Calculated properties

We ran GGA-PBEsol on the band of the Si-O stretch of OH bonded to Hf and Si (one mode per cell) at the reacting site after the step O-HfI3* + H2O → O-HfI2(OH)* + HI (earlier: HfI4 binds at O-H and loses I as HI) on hydroxylated α-cristobalite SiO2(101) (single silanols, 4.9 OH/nm²) (cell area 1.6 nm²) (remark: the product may have lower forms) and found that its mean bond distance of the stretching bonds is 1.691 angstrom.